Calculations on the (001) surface of Ba<sub>2</sub>HfO<sub>4</sub> (I4/mmm) (film thickness 20.3 Å) with DFT-PBEsol yield a calculated electronic band gap of 3.0 eV.
Calculations on GST-124 (GeSb<sub>2</sub>Te<sub>4</sub>) (R3m) with rev-vdW-DF2 yield a calculated electronic band gap of 0.2 eV.
Calculations on the (110) surface of magnesium monoxide (MgO) (Fm-3m) (film thickness 10.4 Å) with HSE06@PBE yield a calculated minimum vertical band gap of 3.684 eV. Experiment gives bulk MgO (magnesia, Fm-3m) a band gap of 7.8 eV.
With DFT-PBE, we obtain for Cs<sub>2</sub>Se<sub>3</sub> (Cmc2<sub>1</sub>) an electron effective mass m* of 0.55 mₑ.
With DFT-r2SCAN, we obtain for the (0001) surface of aluminum(III) oxide (Al<sub>2</sub>O<sub>3</sub>) (P3<sub>1</sub>21) (film thickness 11.0 Å) a calculated electronic band gap of 4.2 eV. When bulk Al2O3 (hR10, R-3c) is measured, the band gap is 8.7 eV (ceramic, >99% purity).
With DFT-PBEsol, we obtain for the (100) surface of Co<sub>2</sub>ZrSi<sub>2</sub> (I4/mmm) (film thickness 3.7 Å) a work function of 4.7 eV.
Calculations on a sheet of HfSn2Te4SSe with DFT-PBE (remark: doubtful: it includes the strain energy of another functional's geometry) yield a mixing enthalpy ΔH<sub>mix</sub> with respect to HfSn<sub>2</sub>S<sub>5</sub>Se and HfSn<sub>2</sub>Te<sub>5</sub>Se in the same 2D structure of -24.03 meV/atom.
With RPBE+D3, we obtain for the (001) surface of SnGeO<sub>4</sub> (P-42<sub>1</sub>m) (film thickness 6.1 Å) (remark: doubtful: it includes the strain energy of another functional's geometry) a surface energy per unit area of 1.0 J/m^2.
With rVV10, we obtain for phosphorus replacing selenium (3-fold site) in GeSc<sub>2</sub>Se<sub>2</sub>Te<sub>2</sub> (R3m) (1 out of 8) an a of 4.002 Å, a lattice constant c of 40.80 Å, an avg. dopant–NN distance (3 neighbors) of 2.510 Å and a per-atom volume change ΔV/V<sub>0</sub> of -1.026 %.
With DFT-PBEsol, we obtain for neutral boron in an interstitial position in W<sub>2</sub>MoN<sub>3</sub> (R32) (24-site supercell) a displacement d<sub>max</sub> of the most displaced host atom of 0.726 Å.
With DFT (LDA), we obtain for Pb<sub>2</sub>Ge<sub>2</sub>Se<sub>3</sub>Te<sub>3</sub> (Cm) a heat of formation of -0.1 eV atom⁻¹.
With HSE06@PBE, we obtain for the (010) surface of SnSiO<sub>4</sub> (Cmmm) (film thickness 13.0 Å) a calculated electronic band gap of 3.0 eV.
Calculations on Si<sub>4</sub>Ge<sub>3</sub>C (P-43m) with DFT-PBE yield a N(E) within ~0.4 eV of E<sub>F</sub> of 0.100 states/eV per atom, a highest Γ-point phonon frequency of the simulation cell of 547.4 cm⁻¹ and an alloy formation enthalpy from the F-43m parent compounds SiGe and SiC of 268.6 meV/atom.
Calculations on Sc<sub>3</sub>Al<sub>2</sub>N<sub>5</sub> (C2/m) with DFT-PBEsol yield a min. optical phonon freq. at Γ (imag. as negative) of 188.3 cm⁻¹.
Calculations on aluminum replacing silicon (site 1 of 2) in alpha-trisilicon tetranitride (1 out of 12) with PW91 (remark: doubtful) yield a net magnetic moment of the simulation cell (spin only) of 0.481 μB and a max. atomic spin moment m<sub>s</sub> of 0.052 μB.
Calculations on the (11-20) surface of GaAlAs<sub>2</sub> (P3m1) (film thickness 4.0 Å) with DFT-PBE yield a nearest-neighbor distance averaged over all atoms of 2.429 Å, a film thickness (nucleus to nucleus) of 2.501 Å and a minimum interatomic distance of 2.422 Å.